Compound  System  Theory  (+/-) transition level above the valence band [eV]  (+/-) transition level below the conduction band [eV]
alpha-bismuth arsenate  fluorine on the oxygen site, at (0.16, 0.5, 0.24) on a 4e lattice site  r²SCAN with HSE06 band edges  2.69  2.12